DFT results

PuSbI6 [C2] by r2SCAN+rVV10 => net magnetic moment 0.62 μB per atom
Hf1 Mg1 O3 [R$\bar{3}$], (0001)-oriented surface, Mg-terminated, with 3 O beneath, from the bulk band edges by r²SCAN => ionization potential 6.02 eV